Calculated properties

PBE run on Hf₂N₂FBr, atomically thin sheet (remark: doubtful) finished: E_vac − E_VBM = 6.44 eV
PBEsol run on PtAuIn₄ [R3̄m], +1.5% biaxial strain parallel to (0001) finished: density of states within about 0.2 eV of the Fermi energy = 0.358 states/eV per atom, strain energy = 3.305 meV/atom, average in-plane stress (tensile positive) = 1.737 GPa
EAM (force field) run on TiTaCo₆ [P4/mmm], under uniaxial strain of +3% in the [100] direction finished: volume per atom = 12.6 Å3/atom
PBE run on delafossite AuAlO₂ [R3̄m], under 6 GPa finished: length of lattice vector a = 2.839 angstrom, lattice parameter c = 18.66 angstrom, calculated density = 9.788 g/cm^3, average distance from each atom to its closest neighbor = 2.103 angstrom, minimum distance from O to its nearest neighbors = 1.905 angstrom, longest center-to-vertex distance in the O coordination polyhedron = 1.905 angstrom
GFN1-xTB (tight binding) run on ordered Sn₀.₅Ge₀.₅ [I4̄m2] finished: volume per atom = 28.5 Å3/atom
r2SCAN run on Ba₃Al₂Sn₂ [Immm], (001) plane strained biaxially by +2.4%, remaining dimensions unchanged finished: theoretical Eg = 0.00 eV
CHGNet 0.3.0 (machine-learned potential) run on rock-salt ScN [Fm-3m] finished: Hill shear modulus = 66.86 GPa, Young's modulus (Voigt–Reuss–Hill average) = 177.5 GPa, elastic stiffness c11 = 240.6 GPa, elastic stiffness c12 = 136.7 GPa, elastic stiffness c44 = 79.16 GPa, Poisson's ratio from the Hill-averaged bulk and shear moduli = 0.327
MACE-MPA-0 (machine-learned potential) run on AsNbO₄ [Cmmm] finished: K0 = 137 GPa
PBEsol run on ZrGeO₄ [I4̄m2], -1.5% biaxial strain parallel to (110) finished: strain energy = 4.079 meV/atom, average in-plane stress (tensile positive) = -3.400 GPa
PET-OMat-S (machine-learned potential) run on ZrSn₃S₈ [R3̄m], under uniaxial strain of -3% in the [0001] direction finished: volume per atom = 23.9 Å3/atom
PBE run on Sr₃Ti₂PbO₉ [P4/mmm] finished: volume per atom = 13.4 Å3/atom
PBEsol run on Mg2Zn3O5 [I-4m2], +0.75% uniaxial strain along [001] finished: avg. transverse strain εT = -0.320 %